Compound & Symmetry & Theory & Largest sphere-integrated Co moment magnitude [μ_B] \\
\hline
sodium cobalt titanium fluoride Na₂CoTiF₈ & Cmmm, No. 65 & HSE06 & 2.56 \\